r2SCAN-D4/SMD//B3LYP-D4 gives Si–Si hydrolysis of Si(OH)₃-SiH₃ (silicon cluster model, aqueous, NH₃-assisted) (explicit solvation by 3 further H2O, 1 mol dm⁻³ etchant, by an associative mechanism) (remark: this method missed its lab check) a Gibbs energy of the product complex relative to the separated reactants (25 °C) of -95.8 kJ/mol.
ωB97M-V/C-PCM//B3LYP-D4 predicts that the aqueous cleavage of the Zn-O bond of Zn(OH)(H2O)2-OZn(OH)(H2O)2 (a cluster model of an oxide of In, Ga, Zn or Sn, such as IGZO or ITO) by two HF (1 M pre-complexed etchant, +3 explicit H2O, new metal-ligand bond forms first) (remark: this method missed its lab check; includes the metal's uptake of water; the metal may hold too few waters; forms with a further bridge, which can be much lower, were left out) has a Gibbs energy of the product complex relative to the separated reactants (25 °C) of -56.0 kJ/mol.
ωB97M-V/SMD//B3LYP-D4 predicts that the cleavage of the Si–N bond by aqueous OH⁻ in the Si(OH)₃-NHSi(CH₃)₃ cluster model of SiCN (explicit solvation by 3 further H2O, 1 mol dm⁻³ etchant, by an associative mechanism) (remark: this method missed its lab check) has a Gibbs energy of the product complex relative to the separated reactants (25 °C) of -39.3 kJ/mol.
DLPNO-CCSD(T)/CBS//B3LYP-D4 plus ωB97M-V/SMD solvation predicts that acid attack by aqueous H₃O⁺ on the silicon nitride model cluster Si(OH)₂F-NHSiH₃ with hydrolysis of its Si–N bond (explicit solvation by 3 further H2O, 1 mol dm⁻³ etchant, by an associative mechanism) (remark: this method missed its lab check) has a Gibbs energy of the product complex relative to the separated reactants (25 °C) of -30.5 kJ/mol.